Formula	Space group	Case	Functional	Result
CoMnV₆	P4/mmm	-	PBEsol	density of states within about 0.4 eV of the Fermi level 0.858 states/eV per atom
Ti2GaN	P63/mmc	Si substituting for Ga, 1 in 8	PBEsol	density of states within about 0.4 eV of the Fermi level 0.429 states/eV per atom
CoPd5As	P4/mmm	neutral Pd vacancy (11-fold site), 28-atom cell	PBEsol	density of states within about 0.4 eV of the Fermi level 0.839 states/eV per atom; net spin moment of the cell 0.060 μB; largest spin moment on one atom 2.235 μB
NbRh3	Pm-3m	Pd substituting for Rh, 16.7% Pd	revTPSS	density of states within about 0.4 eV of the Fermi level 0.635 states/eV per atom
S₂Se₂SnTi	Cm	neutral Vac_{Se} defect (site 3 of 3), 36-atom cell	r2SCAN+SOC	density of states within about 0.4 eV of the Fermi level 0.319 states/eV per atom
ruthenia	P4₂/mnm	S_{O} defect, 1 in 16	r2SCAN+D3(BJ)-ATM	density of states within about 0.4 eV of the Fermi level 0.578 states/eV per atom
Cu₈Ti	I4/mmm	-	HSE06	density of states within about 0.4 eV of the Fermi level 0.467 states/eV per atom
La₃PtSi₃	P-1	neutral Vac_{Si} defect (next to 2 Si), 28-atom cell	SG4	density of states within about 0.4 eV of the Fermi level 0.798 states/eV per atom
HfNb₁₁	C2/m	-	r2SCAN+SOC	density of states within about 0.4 eV of the Fermi level 1.367 states/eV per atom
SSe₇Sn₃Ta	P3m1	-	TASK	density of states within about 0.4 eV of the Fermi level 0.193 states/eV per atom
C₅Ti₃VW	R3m	neutral Va_{C} defect (site 1 of 5), 40-atom cell	HSE06	density of states within about 0.4 eV of the Fermi level 0.261 states/eV per atom
BaIn₂Ir	R3m	-	HSE06	density of states within about 0.4 eV of the Fermi level 0.451 states/eV per atom
WTiSiC3	P3m1	-	HSE06	density of states within about 0.4 eV of the Fermi level 0.264 states/eV per atom
CuMg₄Y	Cmmm	Al_{Mg} defect (site 6 of 6), 1 in 32	r²SCAN	density of states within about 0.4 eV of the Fermi level 0.493 states/eV per atom
AlMnPd₆	P4/mmm	neutral Mn_{Pd} defect (next to 4 Mn and 8 Pd), 32-atom cell	r2SCAN+rVV10	density of states within about 0.4 eV of the Fermi level 0.650 states/eV per atom; spin polarisation near the Fermi level 1.81 %; net spin moment of the cell 22.75 μB; largest spin moment on one atom 4.212 μB
YPd8Cu4	C2/m	neutral Pd vacancy (14-fold site), 26-atom cell	PBEsol	density of states within about 0.4 eV of the Fermi level 0.851 states/eV per atom